- SiO2 (Pna21), (010) surface, 7.1 Å film: PBE mean nearest-neighbour distance 1.589 angstrom, distance between the top and bottom atomic planes of the slab 6.140 angstrom, shortest interatomic distance d_min 1.523 angstrom
- CeTe (Fm-3m): PBE net magnetic moment μ 0.49 μ_B/atom
- AlIn3Sc2N6, (010) slab, film thickness ~10 Å, plane indexed on the ordered lattice, Sb replacing the outermost N atoms: PBEsol mean nearest-neighbour distance 2.249 angstrom, thickness between the outermost atoms 11.86 angstrom, shortest interatomic distance between a substituted site and the remainder of the film 2.833 angstrom
- IrPt (P4/mmm): PET-OMat-S (machine-learned potential) volume 15.0 Å3/atom